{"formula": "amorphous oxide with a metal composition of In:Ga:Zn = 3:2:1", "case": "In atom (with a share of the trapped electrons; neighbours O at 2.11, 2.17, 2.20 and 2.31 Å; nearest metal Ga at 2.64 Å; 1.86 Å from the defect) at an O vacancy with one H 2.9 Å away (charge -1; as H on metal; the missing O was bonded to 1 In, 1 Ga and 2 Zn; the metals nearest to the vacant site are Ga at 1.7 Å, In at 1.9 Å, Zn at 2.2 Å, Zn at 2.3 Å and In at 3.6 Å)", "xc": "r2SCAN", "remark": "a learned potential made the glass; it may ionize in a larger cell; metals trap two of the electrons, and in HSE06 such forms are almost never as stable as charge +1", "defect-induced increase in the s-electron population of the atom's sphere": 0.10}